First-principles data

Within r²SCAN+rVV10, Zn-Sn co-doped h-BN-like AlN (8.33% Zn, 8.33% Sn of cation sites), constrained to be planar (cell and ions relaxed to zero stress, single Al40Zn4Sn4N48 SQS cell) is found to have an average AIM (Bader) charge of Al of 2.52 e, an average AIM (Bader) charge of Zn of 1.15 e, an average AIM (Bader) charge of Sn of 2.19 e and an average AIM (Bader) charge of N of -2.38 e.
monoclinic (P21/c) ZrO2 with Al on 12.5% of the cation sites and compensating vacancies on 3.12% of the O sites (clamped to the polar phase's (001) plane at -2% biaxial strain, in its own lowest orientation, one quasi-random Zr28Al4O62 cell) was studied in r²SCAN+rVV10, where its average AIM (Bader) charge of Al equals 2.60 e, its average AIM (Bader) charge of Zr equals 2.66 e and its average AIM (Bader) charge of O equals -1.37 e.
Within r²SCAN+rVV10, Zn-Zr co-doped h-BN-like AlN (16.7% Zn, 16.7% Zr of cation sites), constrained to be planar (epitaxially strained to the (0001) plane of the wurtzite phase at -3% biaxial strain, single Al32Zn8Zr8N48 SQS) is found to have an average AIM (Bader) charge of Al of 2.50 e, an average AIM (Bader) charge of Zn of 1.05 e, an average AIM (Bader) charge of Zr of 2.29 e and an average AIM (Bader) charge of N of -2.23 e.
rock-salt AlN with 6.25% of the cations replaced by Mg and 2.08% of the N atoms removed for charge neutrality (cell and ions relaxed to zero stress, single Al45Mg3N47 SQS cell) was studied in r²SCAN+rVV10, where its average AIM (Bader) charge of Al equals 2.54 e, its average AIM (Bader) charge of Mg equals 1.71 e and its average AIM (Bader) charge of N equals -2.54 e.
Be-Sn co-doped h-BN-like AlN (8.33% Be, 8.33% Sn of cation sites), constrained to be planar (cell and ions relaxed to zero stress, single Al40Be4Sn4N48 SQS cell) was studied in r²SCAN+rVV10, where its average AIM (Bader) charge of Al equals 2.52 e, its average AIM (Bader) charge of Be equals 1.75 e, its average AIM (Bader) charge of Sn equals 2.20 e and its average AIM (Bader) charge of N equals -2.43 e.